r2SCAN meta-GGA predicts that UTlF6 (R-3) (remark: doubtful) has a Hill-averaged shear modulus GH of 9.59 GPa, an E_Hill of 24.94 GPa, an elastic tensor component C11 of 46.70 GPa, an elastic tensor component C12 of 16.64 GPa, an elastic tensor component C13 of 6.50 GPa and an elastic tensor component C33 of 38.06 GPa.
r2SCAN meta-GGA gives As2S2Se (Pnnm) a Hill-averaged shear modulus GH of 27.05 GPa, an E_Hill of 60.16 GPa, a frequency of the highest optical mode at Γ in the computed cell of 334.0 cm^-1, a VRH Poisson's ratio of 0.112, a polycrystalline longitudinal sound velocity of 3.851 km s⁻¹ and a polycrystalline transverse sound velocity of 2.546 km s⁻¹.
r2SCAN meta-GGA predicts that hexagonal diamond Si (P63/mmc) has a Hill-averaged shear modulus GH of 68.46 GPa, an E_Hill of 166.4 GPa, an elastic tensor component C11 of 200.2 GPa, an elastic tensor component C12 of 53.20 GPa and an elastic tensor component C13 of 35.39 GPa. As measured, Si (Fd-3m) has a shear modulus of 66.2 GPa and a Young's modulus of 169 GPa (along cantilever length).
PET-MAD-S 1.6 (machine-learned potential) predicts that YScN2 (C2/m) has a Hill-averaged shear modulus GH of 132.9 GPa, an E_Hill of 312.9 GPa, a frequency of the highest optical mode at Γ in the computed cell of 611.4 cm^-1, a total energy with respect to the C2-ordered phase of -0.931 meV per atom, a VRH Poisson's ratio of 0.177 and a polycrystalline longitudinal sound velocity of 8.114 km s⁻¹.
HSE06 hybrid DFT predicts that FeLuNO (P4/mmm) has a Hill-averaged shear modulus GH of 101.3 GPa, an E_Hill of 254.1 GPa, an elastic tensor component C11 of 278.3 GPa, an elastic tensor component C12 of 75.55 GPa, an elastic tensor component C13 of 110.1 GPa and an elastic tensor component C33 of 462.0 GPa.
MACE-MPA-0 (machine-learned potential) gives Co6NiTa2Ti2 (P3m1) a Hill-averaged shear modulus GH of 57.89 GPa, an E_Hill of 158.8 GPa, an elastic tensor component C11 of 303.4 GPa, an elastic tensor component C12 of 181.0 GPa, an elastic tensor component C13 of 126.4 GPa and an elastic tensor component C33 of 372.5 GPa.
PET-OMat-S (machine-learned potential) gives Al4Ni2Mn (R-3m) a Hill-averaged shear modulus GH of 74.85 GPa, an E_Hill of 186.7 GPa, an elastic tensor component C11 of 229.9 GPa, an elastic tensor component C12 of 89.94 GPa, an elastic tensor component C13 of 57.02 GPa and an elastic tensor component C33 of 240.1 GPa.
MACE-MPA-0 (machine-learned potential) gives Al4In3LiCa2 (P-4m2) a Hill-averaged shear modulus GH of 13.72 GPa, an E_Hill of 37.14 GPa, an elastic tensor component C11 of 60.41 GPa, an elastic tensor component C12 of 29.19 GPa, an elastic tensor component C13 of 31.35 GPa and an elastic tensor component C33 of 78.90 GPa.
DFT (PBEsol) gives RhAl (P213) (on the lattice of PdAl) a Hill-averaged shear modulus GH of 76.77 GPa, an E_Hill of 198.1 GPa, an elastic tensor component C11 of 254.4 GPa, an elastic tensor component C12 of 109.0 GPa, an elastic tensor component C44 of 79.63 GPa and a VRH Poisson's ratio of 0.290.
MACE-MPA-0 (machine-learned potential) predicts that Ni2CoFe (Pmm2) has a Hill-averaged shear modulus GH of 93.00 GPa, an E_Hill of 240.1 GPa, a VRH Poisson's ratio of 0.291, a polycrystalline longitudinal sound velocity of 6.061 km s⁻¹, a polycrystalline transverse sound velocity of 3.290 km s⁻¹ and a θD from the mean sound velocity of 488.2 K.
SevenNet-0 (machine-learned potential) predicts that CuNiCoNb (Pmmm) (remark: doubtful: it relaxed to a cell whose proportions differ from the given one's by over 8%) has a Hill-averaged shear modulus GH of 43.13 GPa, an E_Hill of 120.7 GPa, a VRH Poisson's ratio of 0.399, a polycrystalline longitudinal sound velocity of 5.350 km s⁻¹, a polycrystalline transverse sound velocity of 2.191 km s⁻¹ and a θD from the mean sound velocity of 316.8 K.
Stillinger-Weber (force field) predicts that Hg3STe2 (Imm2) has a Hill-averaged shear modulus GH of 15.93 GPa, an E_Hill of 43.07 GPa, a VRH Poisson's ratio of 0.352, a polycrystalline longitudinal sound velocity of 2.940 km s⁻¹, a polycrystalline transverse sound velocity of 1.406 km s⁻¹ and a θD from the mean sound velocity of 150.6 K.
PET-OMAD-S (machine-learned potential) gives Zn2HgBeS4 (R3m) a Hill-averaged shear modulus GH of 27.05 GPa, an E_Hill of 72.17 GPa, an elastic tensor component C11 of 108.3 GPa, an elastic tensor component C12 of 47.75 GPa, an elastic tensor component C13 of 48.61 GPa and an elastic tensor component C33 of 152.9 GPa.
MACE-MPA-0 (machine-learned potential) gives FeMnCsCl6 (P312) (remark: not the ground state) a Hill-averaged shear modulus GH of 6.82 GPa, an E_Hill of 18.07 GPa, an elastic tensor component C11 of 32.12 GPa, an elastic tensor component C12 of 13.95 GPa, an elastic tensor component C13 of 8.51 GPa and an elastic tensor component C33 of 28.95 GPa.
DFT (PBEsol) gives CsRbZnFeH6 (P3m1) a Hill-averaged shear modulus GH of 15.93 GPa, an E_Hill of 40.14 GPa, an elastic tensor component C11 of 40.34 GPa, an elastic tensor component C12 of 17.35 GPa and an elastic tensor component C13 of 0.97 GPa.
PET-OMat-S (machine-learned potential) gives AlCu (Pm-3m) (on the lattice of NiAl) a Hill-averaged shear modulus GH of 36.59 GPa, an E_Hill of 103.0 GPa, an elastic tensor component C11 of 193.3 GPa, an elastic tensor component C12 of 182.3 GPa, an elastic tensor component C44 of 97.02 GPa and a VRH Poisson's ratio of 0.408. In the lab, unstrained AlCu (body-centred orthorhombic) shows a Young's modulus of 138 GPa.
EAM (force field) gives Pt (R-3m) a Hill-averaged shear modulus GH of 59.05 GPa, an E_Hill of 165.1 GPa, an elastic tensor component C11 of 385.7 GPa, an elastic tensor component C12 of 247.1 GPa, an elastic tensor component C13 of 208.4 GPa and an elastic tensor component C33 of 333.0 GPa. In the lab, Pt (Fm-3m) shows a Young's modulus of 172 GPa (293 K). In the lab, Pt (fcc, Fm-3m) shows a shear modulus of 61 GPa (commercial purity).
PET-OMat-S (machine-learned potential) gives RhBO3 (R-3c) a Hill-averaged shear modulus GH of 109.3 GPa, an E_Hill of 278.1 GPa, an elastic tensor component C11 of 416.2 GPa, an elastic tensor component C12 of 136.2 GPa, an elastic tensor component C13 of 137.7 GPa and an elastic tensor component C33 of 236.8 GPa.
SevenNet-0 (machine-learned potential) predicts that Cd4SrGe3 (P4/mmm) has a Hill-averaged shear modulus GH of 8.39 GPa, an E_Hill of 23.76 GPa, an elastic tensor component C11 of 62.19 GPa, an elastic tensor component C12 of 35.12 GPa, an elastic tensor component C13 of 43.07 GPa and an elastic tensor component C33 of 54.73 GPa.
SevenNet-0 (machine-learned potential) predicts that Ga4NbO8 (C2/m) has a Hill-averaged shear modulus GH of 51.88 GPa, an E_Hill of 137.5 GPa, a VRH Poisson's ratio of 0.325, a polycrystalline longitudinal sound velocity of 6.141 km s⁻¹, a polycrystalline transverse sound velocity of 3.127 km s⁻¹ and a θD from the mean sound velocity of 455.3 K.
PET-OMat-S (machine-learned potential) gives AlMn5 (Cmmm) a Hill-averaged shear modulus GH of 75.99 GPa, an E_Hill of 191.3 GPa, a VRH Poisson's ratio of 0.259, a polycrystalline longitudinal sound velocity of 5.648 km s⁻¹, a polycrystalline transverse sound velocity of 3.222 km s⁻¹ and a θD from the mean sound velocity of 473.6 K.
rVV10 gives Ge6H22N2O6P2 (P21/c) a Hill-averaged shear modulus GH of 5.59 GPa, an E_Hill of 14.26 GPa and a VRH Poisson's ratio of 0.275.
DFT (PBEsol) gives Ga7PAs4Sb2 (R3m) a Hill-averaged shear modulus GH of 37.75 GPa, an E_Hill of 94.58 GPa, an elastic tensor component C11 of 118.6 GPa, an elastic tensor component C12 of 39.80 GPa, an elastic tensor component C13 of 31.62 GPa and an elastic tensor component C33 of 130.9 GPa.
PET-OMat-S (machine-learned potential) predicts that Ga4As3N (Pm-3m) has a Hill-averaged shear modulus GH of 32.71 GPa, an E_Hill of 86.20 GPa, an elastic tensor component C11 of 155.4 GPa, an elastic tensor component C12 of 40.37 GPa, an elastic tensor component C44 of 22.01 GPa and a VRH Poisson's ratio of 0.318.